Computed values

Compound  System  Theory  Remark  Result
gaseous ZnC10H23NO, the monomer of Zn2(C8H18NO)2(Et)2 (C8H18NO has SMILES CC(CC(C)(C)[O-])N(C)C)  from the crystal with space group P-1, 1 formula unit per primitive cell  rev-vdW-DF2  -  molecular dipole moment 4.27 D; harmonic wavenumber of the lowest-frequency vibrational mode 21 cm⁻¹
solid Al(C17H32N3)(Me)2 (C17H32N3 has SMILES CCN(CC)C(=NC1CCCCC1)[N-]C1CCCCC1)  C2/c phase, molecular solid, 2 formula units in each primitive cell  PBE0-D4//rev-vdW-DF2  the same calculation in rev-vdW-DF2 missed its lab check on differences between like compounds  E<sub>sub</sub> (no ZPE or thermal corrections) 117.6 kJ/mol; sublimation enthalpy ΔH<sub>sub</sub> at 298 K 114.2 kJ/mol; D4 dispersion correction to the static sublimation energy 129.0 kJ/mol